Simulation summary

With DFT (PBEsol), we obtain for rhombohedral BiLuO3 (R-3) (at 6 GPa) a softest optical mode frequency at q = 0 (negative if unstable) of 111.7 cm⁻¹, a mean electronic dielectric constant ε∞ of 5.851, a static refractive index n(0) averaged over directions of 2.419 and a birefringence n∥ − n⊥ relative to the optic axis of -0.022.
With PET-OMAD-S (machine-learned potential), we obtain for cubic Ag3Pt (Pm-3m) (+1% uniaxial strain along [111]) a softest optical mode frequency at q = 0 (negative if unstable) of 111.9 cm⁻¹.
With r2SCAN meta-GGA, we obtain for orthorhombic Al5Ir (Pmmm) (+2.4% biaxial strain in the (010) plane, other dimensions held) a softest optical mode frequency at q = 0 (negative if unstable) of 105.2 cm⁻¹.
With HSE06 hybrid DFT, we obtain for hexagonal AlPtTi (P6_3/mmc) a softest optical mode frequency at q = 0 (negative if unstable) of 89.26 cm⁻¹.
Calculations on orthorhombic GaAl3Mo4Zr4 (Amm2) (-1.2% biaxial strain in the (001) plane) with r2SCAN meta-GGA yield a softest optical mode frequency at q = 0 (negative if unstable) of 37.35 cm⁻¹.
With PET-OMAD-S (machine-learned potential), we obtain for CdZn2STeSe (C2) a softest optical mode frequency at q = 0 (negative if unstable) of 45.92 cm⁻¹.
With MACE-MPA-0 (machine-learned potential), we obtain for MgAg2ZrSe4 (I-42m) a softest optical mode frequency at q = 0 (negative if unstable) of 26.12 cm⁻¹.
Calculations on triclinic KCsSb2SSe3 (P1) (-1.5% biaxial strain in the (001) plane) with r2SCAN meta-GGA yield a softest optical mode frequency at q = 0 (negative if unstable) of 27.39 cm⁻¹, a mean electronic dielectric constant ε∞ of 5.222 and a static refractive index n(0) averaged over directions of 2.285.